Simulation summary

ε-lutetium sulfide, +2% uniaxial strain along [11-20], other dimensions held
functional: PBEsol
average nearest-neighbor distance: 2.646 Å
minimum first-shell coordination distance d_min of Lu: 2.646 Å
largest Lu–ligand distance in the first coordination shell: 2.717 Å

MgCdZn2O4 in Pm, +3% biaxial strain in the (100) plane, other dimensions held
functional: PBE
average nearest-neighbor distance: 2.065 Å
minimum first-shell coordination distance d_min of Zn: 2.034 Å
largest Zn–ligand distance in the first coordination shell: 2.072 Å

TiZrPTe2, sheet, +2.4% uniaxial strain in its plane, at right angles to a shortest lattice vector
functional: PBEsol
average nearest-neighbor distance: 2.639 Å
thickness between the outermost atoms: 6.409 Å
minimum first-shell coordination distance d_min of Ti: 2.479 Å
largest Ti–ligand distance in the first coordination shell: 2.797 Å
in-plane transverse strain: -0.629 %

Be₂ClGaN₂ in P-6m2, on the lattice of Be2LuN2Cl
functional: PBE
average nearest-neighbor distance: 1.998 Å
⟨d⟩ from the Ga site to its 6 NNs: 2.281 Å

N₃NbTa₂ in P-6m2, +1.6% uniaxial strain along [1-100], other dimensions held
functional: PBE
average nearest-neighbor distance: 2.240 Å
minimum first-shell coordination distance d_min of N: 2.236 Å
largest N–ligand distance in the first coordination shell: 2.261 Å

Cu₂In₃Ni₂Sn in Pmm2, on the lattice of Au2Cu2In3Sn
functional: PBE
average nearest-neighbor distance: 2.687 Å
⟨d⟩ from the Ni site to its 9 NNs: 2.785 Å

BaGa₂H₂ in P-3m1, +3% uniaxial strain along [0001], other dimensions held
functional: r2SCAN
average nearest-neighbor distance: 1.886 Å
minimum first-shell coordination distance d_min of Ba: 2.701 Å
largest Ba–ligand distance in the first coordination shell: 2.701 Å

CuNiSn₂ in P-3m1, on the lattice of AgNiSn2
functional: PBE
average nearest-neighbor distance: 2.713 Å
⟨d⟩ from the Cu site to its 8 NNs: 2.802 Å